Calculated properties

compound; symmetry; case; theory; remark; result
β-Si3N4(0001) with 6.0 NH2 and 6.0 NH per nm²; -; "band of the Si-N stretch of NH2 bonded to Si (mixed with the motion of the slab's own bonds; 2 modes per cell) at the reacting site before the step N-MoF5* + NH3 → N-MoF4(NH2)* + HF (earlier: MoF6 binds at N-H and loses F as HF; one surface proton had also moved), 1.5 nm² cell"; r2SCAN+rVV10; not checked against measurements; integrated IR absorption intensity per cell, polarised along the surface normal 23 km/mol
rs-ZnO with 16.7 cation% Na and 16.7 cation% Al; -; σ = 0, single SQS configuration, Zn₃₂Na₈Al₈O₄₈; HSE06 on r2SCAN+rVV10 geometries; the same calculation in r2SCAN+rVV10 missed its lab check; energy difference from the wurtzite phase, E − E_wurtzite 110.3 meV per formula unit
anatase TiO₂:Sc,Sb (1 Sc and 1 Sb at Ti sites, 8-formula-unit cell); -; energetically most favorable arrangement found, no external stress, Cm space group, axes of the anatase parent cell with a ≤ b; PBEsol on r2SCAN+rVV10 geometries; not checked against measurements; "average titanium Born charge along a 6.20 e; avg. Ti Born effective charge (BEC, bb component) 6.10 e; mean Ti Born charge Z* parallel to the c axis 5.38 e; average scandium Born charge along a 4.50 e; avg. Sc Born effective charge (BEC, bb component) 4.13 e; mean Sc Born charge Z* parallel to the c axis 4.12 e"
gaseous Ti(C5Me5); -; name: (pentamethylcyclopentadienyl)titanium; PBE0-D3(BJ)//ωB97X-D3(BJ); "not checked against measurements; a ground state's spin is unsure"; "vertical IP 5.18 eV; adiabatic IE 5.11 eV; vertical electron affinity (VEA) 0.29 eV; adiabatic electron affinity (EA_a) 0.34 eV; vertical detachment energy (VDE) of the anion 0.36 eV"
the gas-phase reaction As(nPr)3 → As(nPr)2 + nPr; -; -; ωB97M(2)//PBE0-D3(BJ); -; reaction enthalpy for bond cleavage at 298 K 272.8 kJ mol⁻¹
surface reaction CH₃OH(ad) → CH₂OH(ad) + H(ad) on ethylbenzene-modified Mo(110) (1.7 molecules nm⁻²); -; 1.75 nm² cell, PhEt: ethylbenzene; r2SCAN+rVV10//rev-vdW-DF2; "the same calculation in rev-vdW-DF2 missed its lab check on clean surfaces' barriers; the search may have missed a lower arrangement of the layer; any barrier to entering the layer is left out"; transition-state energy relative to the gas-phase reactant -0.08 eV
surface dissociation step CH₂CNHCH* + * → CH₂CNHC* + H* on Co/Si-terminated CoSi(100); -; -; optB88-vdW//rev-vdW-DF2; not checked against measurements; ΔE_r (each adsorbed species calculated separately) 0.74 eV
amorphous mixed oxide of indium, gallium and zinc in the atomic proportions 2:1:1; -; "O atom (bonded to 2 In and 1 Zn; to 3 In and 1 Zn without the defect; 2.07 Å from the defect) at interstitial H (charge -1; as a hydroxyl; nearest metals In at 2.4 Å, In at 2.6 Å, Zn at 2.6 Å, In at 2.6 Å and In at 3.3 Å)"; HSE06 on r2SCAN geometries; "such values missed their lab check; a learned potential made the glass; it may ionize in a larger cell; metals trap two of the electrons, and in HSE06 such forms are almost never as stable as charge +1"; C_Q (e²qQ/h) of ¹⁷O 2.75 MHz
gaseous SbMe2(OMe); -; -; PBE0-D3(BJ); -; "shortest center-to-ligand Sb-C distance 2.138 Å; d_max(Sb-C), center to ligand 2.151 Å; d(Sb-O), centre to ligand 1.979 Å; IAO charge on the central Sb 0.99 e; QTAIM atomic charge q(Sb) at the central atom 1.35 e"
SiHF₃(ads) on TiSi₂(021) (C49 structure, Si termination, a < c < b); -; -; rev-vdW-DF2; this method missed its lab check; "E_ad (negative = bound) -0.21 eV; formation energy E_f with respect to gaseous HF, SiH₄ and H₂ -4.12 eV"
wurtzite Al0.67Sc0.33N with Mg on 2.08% of the cation sites and O on 2.08% of the anion sites; -; stress-free, one quasi-random Al31Sc16MgN47O cell, uniform polarization reversal through the layered hexagonal structure; r2SCAN+rVV10; -; "half the switched polarization along c 108.3 μC/cm2; mean distance moved by the anions relative to the cations 1.039 Å; path-averaged Z* per anion -3.00 e"
gas-phase reaction [Ti(OEt)4]2 → 2 Ti(OEt)4; -; -; ωB97M(2)//PBE0-D3(BJ); not checked against measurements; ΔH_diss at 298 K 127.7 kJ mol⁻¹
gas-phase reaction ZnCl(NiPr2) → ZnHCl + iPrN=CMe2; -; -; r2SCAN-D4//PBE0-D3(BJ); not checked against measurements; reaction enthalpy ΔH_r at T = 298 K 82.6 kJ mol⁻¹
two-atom system of uncharged H and Zr in free space; -; lowest-energy state found, with respect to the isolated atoms; scalar-relativistic MP2; not checked against measurements; "interaction energy at a separation of 0.6 Å 64.85 eV; interaction energy at a separation of 0.7 Å 38.53 eV; interaction energy at a separation of 0.8 Å 23.28 eV; interaction energy at a separation of 0.9 Å 14.07 eV; interaction energy at a separation of 1 Å 8.261 eV; interaction energy at a separation of 1.1 Å 4.478 eV"
Rh; Fm-3m; cleavage through a sheet of Ge on Rh sites in the (111) plane, 4.0 Ge per nm² or 1 per 4 primitive cells of the plane, neutral cell, cut between atomic planes 2.19 Å apart; DFT (r2SCAN); this method missed its lab check; "segregation energy per Ge atom from the bulk to the relaxed fracture surface (negative for an embrittler) -0.81 eV; relative change in relaxed work of separation with respect to the pure crystal -11.5 %"
O/TiN(111) (1 ML in bulk-continuation N sites, 1/3 of the O present as OH); -; "surface O atom (bonded to 3 Ti; accepting an H bond from N; 0.1 Å below the adsorbate-free surface's top heavy atom) beside reacted HNMe2 (turned into C2H8N (with H from the slab, with no bond to the surface)), θ = 1.08 nm⁻²"; r2SCAN on r2SCAN+rVV10 geometries; "an idealized termination; other products may be lower"; initial-state Bader charge of O (no core hole) -1.27 e
bimolecular gas-phase exchange IrF₆ + AlCl₃ → IrClF₅ + AlCl₂F; -; -; ωB97M-V//ωB97X-D3(BJ); -; "Eckart transmission coefficient for the highest-energy transition state at 100 °C 1; Eckart transmission coefficient for the highest-energy transition state at 200 °C 1; Eckart transmission coefficient for the highest-energy transition state at 300 °C 1; Eckart transmission coefficient for the highest-energy transition state at 400 °C 1"
InF₂ + Br⁻ channel of DEA to gaseous InF₂Br; -; -; CCSD(T)//ωB97X-D3(BJ); not checked against measurements; thermodynamic threshold energy at 0 K -0.11 eV
ion-pair production in the gas phase (e + CBr₂I₂ → CBr₂I⁺ + I⁻ + e); -; -; PBE0-D3(BJ)//ωB97X-D3(BJ); not checked against measurements; thermodynamic threshold energy at 0 K 6.27 eV
vitreous InGaZnO₄; -; one H2 molecule, at one cell's bottleneck, in a ring of 1 Ga, 1 In, 2 Zn and 4 O atoms, centred 2 Å from the nearest atom of the undisturbed glass, closest contact H to Zn 1.97 Å; r2SCAN+rVV10; "a learned potential made the glass; bonds of the glass change; for the intact gas, which may also react with the glass"; "jump length across the barrier 1.3 Å; largest net host-atom displacement for the hop across the barrier 1.7 Å; single-hop migration barrier from the shallower site (coarser settings) 0.39 eV; E_m of that single hop from its lower-energy site (coarser settings) 0.57 eV"
amorphous WO3 with 4.1 OH per nm² (a model of tungsten's native oxide); -; (benzene)(1,3-cyclohexadiene)ruthenium adsorbed, 1.46 nm² cell; transition-state theory on r2SCAN+rVV10; "not checked against measurements; one patch of a glass that a learned potential made"; "Arrhenius activation energy E_a,des for desorption of the intact molecule, T = 250 °C 0.85 eV; log10 of the pre-exponential factor for molecular desorption in s⁻¹ at 250 °C 18.1; log10(k_des/s⁻¹) for molecular desorption at 150 °C 7.9; log10(k_des/s⁻¹) for molecular desorption at 250 °C 9.8; log10(k_des/s⁻¹) for molecular desorption at 350 °C 11.1; log10(k_des/s⁻¹) for molecular desorption at 450 °C 12.1"
amorphous HfF4; -; reaction Hf* + 4 F* + SiI4(g) → Hf vacancy + HfF3I(g) + SiFI3(g) at a top Hf atom (originally bonded to 6 F), 1.39 nm² cell; rev-vdW-DF2//r2SCAN+rVV10; "r2SCAN+rVV10 missed its lab check on which materials etch; one site of one small amorphous model"; overall reaction energy, normalized per atom removed 2.09 eV
Cu₄NaS₄; P3̄m1, #164; r²SCAN geometry; DFT-PBEsol; -; average Fermi velocity 4.62 ×10⁵ m/s
rutile-phase TiO₂; -; (100) film strained 25% of the way to the lattice of IrO2, space group P42/mnm, the ideal rutile cell's axes; PBEsol on r2SCAN+rVV10 geometries; "not checked against measurements; its symmetry isn't settled"; "average titanium Born charge along a 6.41 e; avg. Ti Born effective charge (BEC, bb component) 6.41 e; mean Ti Born charge Z* parallel to the c axis 7.62 e; average oxygen Born charge along a -3.21 e; avg. O Born effective charge (BEC, bb component) -3.21 e; mean O Born charge Z* parallel to the c axis -3.81 e"
NiCp2 adsorbed on Ru(0001), with a full layer of H in fcc hollows; -; molecular adsorption, coverage 0.99 nm⁻²; vdW-DF2; not checked against measurements; energy of adsorption, negative when adsorption is favorable -0.59 eV
Nb; Im-3m; free-standing 2.97 nm thick (111) film, 31 atomic layers, 300 K, current along [1-21]; PBEsol + non-self-consistent spin-orbit coupling on rescaled r2SCAN geometries; "not checked against measurements; a slightly lower magnetic state may exist"; "ballistic electrical conductance per unit width with a rigid -0.2 eV shift of the Fermi level 34.9 G₀/nm; ballistic electrical conductance per unit width with a rigid -0.1 eV shift of the Fermi level 30.5 G₀/nm; ballistic electrical conductance per unit width with a rigid +0.1 eV shift of the Fermi level 26.6 G₀/nm; ballistic electrical conductance per unit width with a rigid +0.2 eV shift of the Fermi level 26.1 G₀/nm"
gas-phase oxidative addition Ir(Me-amd)(CO)2 + H2 → IrH2(Me-amd)(CO)2; -; Me-amd: N,N'-dimethylacetamidinate; ωB97X-D3(BJ); -; "entropy of activation at 298 K with respect to the free reactants (singlet channel, 1 bar standard state) -123.3 J/(mol K); zero-point energy of the singlet transition state relative to the separated reactants 10.6 kJ mol⁻¹"
surface step SiHOC(CF₃)(CHC(CF₃)(O))* → SiOC(CF₃)(CHC(CF₃)(O))* + H* on the Ir(211) surface; -; -; r2SCAN+rVV10//rev-vdW-DF2; "the same calculation in rev-vdW-DF2 missed its lab check; the saddle has no imaginary mode on a rigid slab; the saddle is mainly another motion than the bond's breaking"; energy barrier for the surface reaction from the adsorbed initial state 0.00 eV
regular C-C bond near the SiO₂/4H-SiC interface (polar faces, model 4); -; 1.1 Å into the 4H-SiC from interface 1, the Si face, (0001), of 4H-SiC against SiO2, total charge 0, reaction: C-C + H2O → C-OH + H-C; HISS; "one path at one site in one model; not checked against measurements"; "initial-state energy, E_IS, with the lone neutral site and H₂O in the gas phase as the energy zero 0.21 eV; apparent reaction barrier measured from the isolated neutral site and gaseous H₂O 3.80 eV; final-state energy, E_FS, with the bare neutral site and H₂O in the gas phase as the energy zero 1.66 eV"
silylated SiO₂ (α-cristobalite, (101) face) with 2.4 –OSi(CH₃)₃ and 2.4 residual OH per nm²; -; "C atom (bonded to 3 H and C; one of 2 alike) of intact adsorbed AlMe2(OiPr), θ = 0.61 nm⁻²"; PBEsol ΔSCF on r2SCAN+rVV10 geometries; "its lab check passed, but had no case like this; one of several forms of this termination"; BE(C 1s) relative to E_vac of the surface prior to adsorption (single-line experimental calibration) 288.96 eV
wurtzite GaN; P6₃mc, #186; complex of a H interstitial and a vacant Ga site, spin-polarized, total moment 1 μB at charge state +1 and 2 μB at charge state 0; hybrid DFT (HSE06); "the spin is unsure; may be a broken-symmetry spin state"; "generalized coordinate change ΔQ, charge states +1/0 1.94 amu^½ Å; largest atom displacement on changing charge state, +1/0 0.21 Å"
two-atom system of uncharged Br and Nb in free space; -; head-on approach along the lowest potential curve found, at the stated c.m. energy; scalar-relativistic Hartree-Fock; not checked against measurements; "apsis of the collision at 1 eV 1.958 Å; apsis of the collision at 3 eV 1.872 Å; apsis of the collision at 10 eV 1.690 Å; apsis of the collision at 30 eV 1.452 Å; apsis of the collision at 100 eV 1.156 Å; apsis of the collision at 300 eV 0.886 Å"